crystal & symmetry & case & functional & remark & result \\
\hline
Si diffusion along the coincidence interface of Mo(110) with Ta-terminated WC-type TaN(0001) & - & matched at 15:14 surface cells, rotated by 0.4°, TaN strained by 1.4% and -0.7% & r2SCAN & this method missed its lab check; an idealized interface & migration energy of the Si–vacancy pair on Mo sites along [-111] 1.65 eV; migration energy of the Si–vacancy pair on Mo sites along [1-12] 1.46 eV; energy barrier for Si interstitial or interstitialcy migration along [1-12] 2.41 eV \\
fluorinated monoclinic HfO2(-111), with 18.3 F per nm² & - & reaction Hf(OiPr)3* + F* → Hf vacancy + HfF(OiPr)3(g) at a top Hf atom (originally bonded to 6 F; already out on the surface, 6.3 Å from its lattice site), in a rebuilt form of the surface, 1.31 nm² cell & rev-vdW-DF2//r2SCAN+rVV10 & not checked against measurements; includes a rearrangement of the surface; the surface has many rebuilt forms, and lower ones may exist; the surface is metastable, as it has a lower form & desorption energy of the etching product 2.90 eV \\
rock salt ZnS with Mg on 41.7% of the cation sites & - & stress-free, one quasi-random Zn28Mg20S48 cell & r2SCAN & the same calculation in r2SCAN+rVV10 missed its lab check & ΔE relative to wurtzite 338.0 meV per formula unit \\
a-In–Ga–Zn–O with cation ratio In:Ga:Zn = 3:1:2 & - & Zn atom (bonded to 5 O; 2.99 Å from the defect) at an O vacancy with one H 3.6 Å away (charge -1; as H on metal; the missing O was bonded to 3 In and 1 Ga; the metals nearest to the vacant site are Zn at 1.5 Å, Ga at 1.6 Å, In at 2.5 Å, Zn at 2.8 Å and Zn at 3.5 Å) & LAK on r2SCAN geometries & such values missed their lab check; a learned potential made the glass; it may ionize in a larger cell; metals trap two of the electrons, and in HSE06 such forms are almost never as stable as charge +1 & C_Q(⁶⁷Zn) -17.9 MHz \\
antipolar Pbca-ZrO2 with 6.25% of the host cations replaced by holmium and 1.56% of the oxygen sites left vacant to compensate & - & 0 GPa, Zr30Ho2O63 quasirandom supercell, single configuration & r2SCAN+rVV10 & not checked against measurements & shortest lattice parameter of the pseudocubic cell 5.048 angstrom; intermediate pseudo-cubic cell parameter 5.112 angstrom; pseudocubic long-axis length 5.272 angstrom \\
wurtzite AlN & P63mc & Cr_Al, charge -1, spin 2, about C3v symmetry, nucleus: N with 3 Al at 1.83 to 1.85 Å and 1 Cr at 2.07 Å, 2.07 Å from the atom with the most spin, mean of 3 alike & HSE06 & - & PAW-sphere p spin population of the atom 0.005 electrons \\
Si0.5Ge0.5(100) surface whose Si–Ge dimers bear OH on the Si end and H on the Ge end, on alternate sides of the row & - & etch step (*Ge)(*GeH)(*Si)Si(OH) + HF(g) + HF(g) → (*Ge)(*GeH)(*Si)SiF + HF(g) + H2O(g) (HF replacing OH, with a second HF as the proton's relay), bonded neighbors of one Si in the initial state: O (1.66 Å), Si (2.37 Å), Ge (2.39 Å), Ge (2.46 Å), lateral cell area 1.22 nm² & ωB97M-V//r2SCAN+rVV10 & r2SCAN+rVV10 missed its lab check on barriers; one random arrangement of the alloy & E_a from the adsorbed state 0.75 eV; transition state energy with respect to the separated reactants -0.30 eV; reverse barrier from the adsorbed products 0.94 eV; max_(i<j) (E_j − E_i) along the reaction path, including desorption 0.84 eV \\
Si–Ge bond cleavage in SiF3-Ge(GeH3)3 (a cluster model of SiGe) by HF in aqueous solution & - & extra explicit waters: 3, etchant: 1 M, mechanism: associative & ωB97M-V/SMD//B3LYP-D4 & this method missed its lab check; the change with temperature is unreliable; B3LYP-D4 and ωB97M-V disagree, so the saddle may be misplaced; a lower path may exist; ωB97M-V's barriers for Ge and SiGe are far above those from measured etch rates & ΔG‡ at 80 °C (maximum rise in G from the reactants or any prior minimum) 82.6 kJ mol⁻¹; log10 of the Eyring rate constant per bond (s⁻¹) at 80 °C and 1 M etchant 0.6 \\